Computed values

## Pt on Si's site near the interface of pseudomorphic Si0.75Ge0.25 on Si(001), 2.1 Å into the Si0.75Ge0.25 from interface 1, at a site bonded to 4 Si
TASK results
remark: one site in one model
transition level above valence band of Si0.75Ge0.25 (0/-1): 0.53 eV